At the DFT-r2SCAN level, IrNd₃O₇ [P2₁/c] shows a m_e* (DOS) of 9.8 m₀, a CB effective density of states at room temperature of 7.7e+20 cm⁻³, an energy distance to the next-lowest conduction band with the same spin orientation of 0.00 eV, an energy separation to the opposite-spin conduction band minimum of 0.02 eV, a valence-band hole effective mass of 5.4 m₀ and a m*_DOS,h of 7.6 m₀.
At the DFT-r2SCAN level, Zn2Pd3O8 [C2/m] shows a m_e* (DOS) of 3.4 m₀, a CB effective density of states at room temperature of 1.6e+20 cm⁻³, an E_CB2 − E_CB1 of 0.36 eV, a valence-band hole effective mass of 3.2 m₀, a m*_DOS,h of 3.6 m₀ and an effective density of states at the valence band edge at room temperature of 1.7e+20 cm⁻³.
At the r2SCAN+rVV10 level, C₁₂H₃₂Br₂NiO₄S₆ [P1̄] shows a m_e* (DOS) of 14 m₀, a CB effective density of states at room temperature of 1.3e+21 cm⁻³, an energy distance to the next-lowest conduction band with the same spin orientation of 0.07 eV, a valence-band hole effective mass of 36 m₀, a m*_DOS,h of 10 m₀ and an effective density of states at the valence band edge at room temperature of 8.4e+20 cm⁻³.
According to DFT-r2SCAN, Fr3CuF6 [P-1] has a m_e* (DOS) of 45 m₀, a CB effective density of states at room temperature of 7.7e+21 cm⁻³, an energy distance to the next-lowest conduction band with the same spin orientation of 0.00 eV, a valence-band hole effective mass of 24 m₀, a m*_DOS,h of 29 m₀ and an effective density of states at the valence band edge at room temperature of 3.9e+21 cm⁻³.
According to r2SCAN+U+rVV10, VNa₆Br₈ [Fm3̄m] has a m_e* (DOS) of 2.0 m₀, a CB effective density of states at room temperature of 7.2e+19 cm⁻³, an energy distance to the next-lowest conduction band with the same spin orientation of 0.22 eV, an energy separation to the opposite-spin conduction band minimum of 0.47 eV, a valence-band hole effective mass of 19 m₀ and a m*_DOS,h of 16 m₀.
At the r2SCAN+rVV10 level, C₁₆H₂₀N₁₀O₈Zn [P1̄] shows a m_e* (DOS) of 15 m₀, a CB effective density of states at room temperature of 1.4e+21 cm⁻³, an E_CB2 − E_CB1 of 0.24 eV, a valence-band hole effective mass of 5.7 m₀, a m*_DOS,h of 9.8 m₀ and an effective density of states at the valence band edge at room temperature of 7.8e+20 cm⁻³.
At the DFT-r2SCAN level, Li₄Ge₅O₁₂ [P1̄] shows a m_e* (DOS) of 0.45 m₀, a CB effective density of states at room temperature of 7.5e+18 cm⁻³, an E_CB2 − E_CB1 of 1.50 eV, a valence-band hole effective mass of 11 m₀, a m*_DOS,h of 12 m₀ and an effective density of states at the valence band edge at room temperature of 1e+21 cm⁻³.
At the r2SCAN+rVV10 level, Ti₂Ba₅As₆ [Pbam] shows a m_e* (DOS) of 1.9 m₀, a CB effective density of states at room temperature of 6.3e+19 cm⁻³, an E_CB2 − E_CB1 of 0.00 eV, a valence-band hole effective mass of 1.1 m₀, a m*_DOS,h of 1.7 m₀ and an effective density of states at the valence band edge at room temperature of 5.6e+19 cm⁻³.
At the DFT-r2SCAN level, potassium hexafluorotantalate [Fm3̄m] shows a m_e* (DOS) of 34 m₀, a CB effective density of states at room temperature of 4.9e+21 cm⁻³, an E_CB2 − E_CB1 of 0.00 eV, a valence-band hole effective mass of 28 m₀, a m*_DOS,h of 43 m₀ and an effective density of states at the valence band edge at room temperature of 7.2e+21 cm⁻³.
At the r2SCAN+rVV10 level, matlockite-type lead fluoroiodide shows a m_e* (DOS) of 0.39 m₀, a CB effective density of states at room temperature of 6.1e+18 cm⁻³, an E_CB2 − E_CB1 of 1.58 eV, a valence-band hole effective mass of 0.91 m₀, a m*_DOS,h of 0.86 m₀ and an effective density of states at the valence band edge at room temperature of 2e+19 cm⁻³.
At the DFT-r2SCAN level, Cs₄V₂O₁₉S₄ [P1̄] shows a m_e* (DOS) of 24 m₀, a CB effective density of states at room temperature of 2.9e+21 cm⁻³, an E_CB2 − E_CB1 of 0.00 eV, a m*_DOS,h of 24 m₀, an effective density of states at the valence band edge at room temperature of 2.9e+21 cm⁻³ and a splitting of the top two valence bands of 0.00 eV.
At the r2SCAN+rVV10 level, SmNdGeI₂ [P3m1] shows a m_e* (DOS) of 1.0 m₀, a CB effective density of states at room temperature of 2.6e+19 cm⁻³, an E_CB2 − E_CB1 of 2.49 eV, a valence-band hole effective mass of 1.0 m₀, a m*_DOS,h of 2.0 m₀ and an effective density of states at the valence band edge at room temperature of 6.9e+19 cm⁻³.
According to r2SCAN+U+rVV10, Mn₂TlK₃Br₈ [P3̄m1] has a m_e* (DOS) of 6.0 m₀, a CB effective density of states at room temperature of 3.7e+20 cm⁻³, an energy distance to the next-lowest conduction band with the same spin orientation of 0.19 eV, a valence-band hole effective mass of 4.5 m₀, a m*_DOS,h of 6.7 m₀ and an effective density of states at the valence band edge at room temperature of 4.4e+20 cm⁻³.
According to DFT-r2SCAN, HfY₃Li₃Se₈ [R3̄m] has a m_e* (DOS) of 0.61 m₀, a CB effective density of states at room temperature of 1.2e+19 cm⁻³, an E_CB2 − E_CB1 of 0.11 eV, a valence-band hole effective mass of 0.85 m₀, a m*_DOS,h of 2.5 m₀ and an effective density of states at the valence band edge at room temperature of 1e+20 cm⁻³.
According to r2SCAN+rVV10, hexagonal GST124 [R3̄m] has a m_e* (DOS) of 0.97 m₀, a CB effective density of states at room temperature of 2.4e+19 cm⁻³, an E_CB2 − E_CB1 of 0.00 eV, a valence-band hole effective mass of 0.10 m₀, a m*_DOS,h of 0.12 m₀ and an effective density of states at the valence band edge at room temperature of 1.1e+18 cm⁻³.
According to r2SCAN+U+rVV10, MnRb₂GeBr₆ [Fm3̄m] has a m_e* (DOS) of 0.83 m₀, a CB effective density of states at room temperature of 1.9e+19 cm⁻³, an energy distance to the next-lowest conduction band with the same spin orientation of 0.68 eV, a valence-band hole effective mass of 1.2 m₀, a m*_DOS,h of 2.4 m₀ and an effective density of states at the valence band edge at room temperature of 9.1e+19 cm⁻³.
At the DFT-r2SCAN level, Rb2ZnNp3O12 [C2/m] shows a m_e* (DOS) of 28 m₀, a CB effective density of states at room temperature of 3.8e+21 cm⁻³, an energy distance to the next-lowest conduction band with the same spin orientation of 0.00 eV, a m*_DOS,h of 23 m₀, an effective density of states at the valence band edge at room temperature of 2.7e+21 cm⁻³ and a splitting between the top valence band and the next same-spin band of 0.54 eV.
At the r2SCAN+rVV10 level, CoK₄P₂S₈ [P1̄] shows a m_e* (DOS) of 8.1 m₀, a CB effective density of states at room temperature of 5.8e+20 cm⁻³, an energy distance to the next-lowest conduction band with the same spin orientation of 0.20 eV, a m*_DOS,h of 16 m₀, an effective density of states at the valence band edge at room temperature of 1.6e+21 cm⁻³ and a splitting between the top valence band and the next same-spin band of 0.34 eV.
According to r2SCAN+rVV10, C11H10ClNO3 [P21] has a m_e* (DOS) of 6.2 m₀, a CB effective density of states at room temperature of 3.8e+20 cm⁻³, an E_CB2 − E_CB1 of 0.00 eV, a valence-band hole effective mass of 43 m₀, a m*_DOS,h of 19 m₀ and an effective density of states at the valence band edge at room temperature of 2.1e+21 cm⁻³.
At the r2SCAN+rVV10 level, SiAs₄Te₇ [P3̄m1] shows a m_e* (DOS) of 0.87 m₀, a CB effective density of states at room temperature of 2e+19 cm⁻³, an E_CB2 − E_CB1 of 0.00 eV, a valence-band hole effective mass of 0.23 m₀, a m*_DOS,h of 1.5 m₀ and an effective density of states at the valence band edge at room temperature of 4.4e+19 cm⁻³.
At the DFT-r2SCAN level, ZnKSF [P6₃mc] shows a m_e* (DOS) of 0.33 m₀, a CB effective density of states at room temperature of 4.7e+18 cm⁻³, an E_CB2 − E_CB1 of 0.32 eV, a valence-band hole effective mass of 0.91 m₀, a m*_DOS,h of 3.1 m₀ and an effective density of states at the valence band edge at room temperature of 1.4e+20 cm⁻³.
At the r2SCAN+rVV10 level, In₂CdMgCl₆ [P4mm] shows a m_e* (DOS) of 0.38 m₀, a CB effective density of states at room temperature of 5.9e+18 cm⁻³, an E_CB2 − E_CB1 of 1.77 eV, a valence-band hole effective mass of 1.4 m₀, a m*_DOS,h of 2.6 m₀ and an effective density of states at the valence band edge at room temperature of 1.1e+20 cm⁻³.
At the DFT-r2SCAN level, Na₃Sc₂P₃O₁₂ [Cc] shows a m_e* (DOS) of 6.3 m₀, a CB effective density of states at room temperature of 4e+20 cm⁻³, an E_CB2 − E_CB1 of 0.00 eV, a valence-band hole effective mass of 4.8 m₀, a m*_DOS,h of 4.6 m₀ and an effective density of states at the valence band edge at room temperature of 2.5e+20 cm⁻³.
According to DFT-r2SCAN, TiK₃F₈ [Cmcm] has a m_e* (DOS) of 14 m₀, a CB effective density of states at room temperature of 1.4e+21 cm⁻³, an energy distance to the next-lowest conduction band with the same spin orientation of 0.00 eV, an energy separation to the opposite-spin conduction band minimum of 2.52 eV, a valence-band hole effective mass of 14 m₀ and a m*_DOS,h of 9.3 m₀.